Calculated properties

formula; space group; case; method; remark; result
dissociation of adsorbed SiH2Cl2 into adsorbed SiHCl2 and H on W(110); -; -; r²SCAN+rVV10//rev-vdW-DF2; "the same calculation in rev-vdW-DF2 missed its lab check; it probably has a faster way to split"; "reaction barrier measured from the adsorbed reactant 0.05 eV; saddle-point energy with respect to the gaseous reactant -3.12 eV"
amorphous Al2O3 with 7.2 F per nm²; -; Si atom (bonded to 4 F, and to O of the surface) of intact adsorbed SiF4, coverage 0.90 per nm²; PBEsol ΔSCF on r²SCAN+rVV10 geometries; "not checked against measurements; one small patch, and a learned potential made the glass; the surface is metastable, as it has a lower form; at best metastable, as a reacted form is lower; a bond of the surface opens"; XPS chemical shift of Si 2p3/2 vs. Si bonded to 4 F in SiF4(g) -0.85 eV
amorphous In-Ga-O with In:Ga = 2:1; -; "O atom (bonded to 4 In; to 3 In without the defect; 2.76 Å from the defect) at interstitial H (charge -1; as H on metal; nearest metals In at 1.8 Å, In at 2.2 Å, In at 2.5 Å, In at 3.0 Å and In at 3.2 Å)"; DFT-r2SCAN; "such values missed their lab check; a learned potential made the glass; usually not the lowest form at this charge; includes a lasting rearrangement of the glass"; "¹⁷O QCC (C_Q) 3.98 MHz; η_Q 0.30"
surface reaction NH3(ads) + F(ads) → NH2(ads) + HF(ads) on Co/Si-terminated CoSi(100); -; -; r²SCAN+rVV10//rev-vdW-DF2; "the same calculation in rev-vdW-DF2 missed its lab check; the slab's lower magnetic state isn't used"; activation energy relative to the separately adsorbed reactants 1.36 eV
V2Al5Ge5; Cmcm; r2SCAN structure, axes a < c < b; HSE06 + Boltzmann transport with a constant mean free path; "the same calculation in r2SCAN missed its lab check; the mean Hall coefficient's sign depends on the scattering that is assumed"; "ordinary low-field Hall coefficient R_H for B ∥ a at 295 K (negative for electrons) 0.830 ×10⁻¹⁰ m³/C; low-field ordinary Hall constant at 295 K for a field applied along the b direction (positive if hole-like) -4.12 ×10⁻¹⁰ m³/C; normal Hall coefficient at 295 K in a weak magnetic field parallel to c (negative for n-type conduction) -4.30 ×10⁻¹⁰ m³/C; direction-averaged ordinary low-field Hall coefficient R_H at 295 K (negative for electrons) -2.53 ×10⁻¹⁰ m³/C"
P substituting for Al at the Σ5 (310)[001] symmetric tilt grain boundary in θ-CuAl2; -; substituting for Al 2.3 Å from the boundary plane, one solute atom per 0.91 nm²; DFT-r2SCAN; not checked against measurements; E_seg vs. substitutional solute in bulk CuAl2 (E_seg < 0: segregation favored) 0.07 eV
gas-phase dissociative electron attachment e⁻ + SrMe2 → SrMe⁻ + CH3; -; -; ωB97M-V//ωB97X-D3(BJ); not checked against measurements; thermodynamic energy threshold E_thr at 0 K 1.21 eV
bare Mo(110) as against amorphous SiO2 with 4.1 × 10¹⁴ OH/cm²; -; "initial uptake of MoOCl4 after the inhibitor aniline (100 Pa; a full layer wherever it stays), under 10 Pa of precursor"; transition-state theory on rev-vdW-DF2//r²SCAN+rVV10 (no better than guessing on published processes); "this method missed its lab check on sticking probabilities; first steps on ideal surfaces, not a film's selectivity; one patch of a glass that a learned potential made; the limits are for a further step that takes 1 s or no time; the slab has a lower form; this approach missed its lab check on selectivity; uptake on Mo(110) may be too high"; "lower bound on the orders of magnitude by which uptake is faster on Mo(110) than on SiO2 at 400 °C -2.1; lower bound on the orders of magnitude by which uptake is faster on Mo(110) than on SiO2 at 550 °C -4.0; upper bound on log10 of the uptake-rate ratio, Mo(110) to SiO2, at 400 °C 2.9; upper bound on log10 of the uptake-rate ratio, Mo(110) to SiO2, at 550 °C 3.2"
SrTiO3 (perovskite, 8 f.u. cell, 6 Ca in place of Sr); -; single SQS, relaxed to zero stress; DFT-PBEsol; "not checked against measurements; the perovskite cell's tilts and polarity may come from its cation order"; E − 0.25 E(perovskite SrTiO3) − 0.75 E(perovskite CaTiO3) 41.3 meV per formula unit
gaseous AuBr3; -; name: gold tribromide; ωB97X-D3(BJ); -; "min. Au-Br distance (centre to ligand) 2.346 Å; longest Au–Br distance from the central atom to a ligand 2.366 Å; minimum Br-Au-Br angle 95 deg; widest angle at gold between two Au–Br bonds 170 deg"
LuIrSn; P-62m; r2SCAN structure; DFT-PBEsol; -; "ρ₀λ product along a (constant mean free path approximation) 26.2 ×10⁻¹⁶ Ω m²; ρλ along the c axis at constant λ 9.97 ×10⁻¹⁶ Ω m²; ρλ product (constant mean free path, from the direction-averaged conductivity) 17.0 ×10⁻¹⁶ Ω m²"
ytterbium-doped zinc blende GaN, 25 at.% on the cation sublattice; -; zero pressure, one Ga36Yb12N48 SQS; r²SCAN+rVV10; -; "ECN of Ga 4.0; mean Ga bond length 1.965 Å; ECN of Yb 4.0; mean Yb bond length 2.173 Å; ECN of N 3.8; mean N bond length 1.996 Å"
4H-CSi; -; Li_{Si}, polytype 4H, quasicubic silicon site, charge-neutral with 3 unpaired electrons, 1×10^20 defects per cm³; r²SCAN + T-matrix and Boltzmann transport; "this method missed its lab check; leaves out scattering by the defect's spin or reorientation; the change in the bonds probably reaches beyond the atoms calculated"; "average defect scattering rate of 2 THz phonons from the force-constant difference alone 0.65 ns⁻¹; average defect scattering rate of 3 THz phonons from the force-constant difference alone 4.1 ns⁻¹; average defect scattering rate of 4 THz phonons from the force-constant difference alone 52 ns⁻¹; average defect scattering rate of 6 THz phonons from the force-constant difference alone 89 ns⁻¹; average defect scattering rate of 8 THz phonons from the force-constant difference alone 130 ns⁻¹; average defect scattering rate of 12 THz phonons from the force-constant difference alone 130 ns⁻¹"
the gas-phase dissociative ionization e⁻ + PtOF2 → PtOF⁺ + F + 2 e⁻; -; -; CCSD(T)//ωB97X-D3(BJ); "not checked against measurements; spin-contaminated"; thermodynamic energy threshold E_thr at 0 K 13.50 eV
Mo; Im-3m, #229; Pd substituting for Mo at the unstable stacking fault for 1/2[11-1] slip on (112); DFT-r2SCAN; -; "Bader charge of Pd at the site nearest the fault plane -0.86 e; shortest interatomic distance from Pd at the site adjacent to the fault plane (closest site) 2.691 Å; Q_Bader(Pd), far from the fault -0.88 e; shortest bond length of Pd in the bulk-like region away from the fault 2.775 Å; relaxation volume at a bulk-like site far from the fault plane -0.5 Å3"
the gas-phase dissociative electron attachment e⁻ + InMe(tBu) → In(tBu) + CH3⁻; -; -; PBE0-D3(BJ)//ωB97X-D3(BJ); not checked against measurements; thermodynamic energy threshold E_thr at 0 K 1.26 eV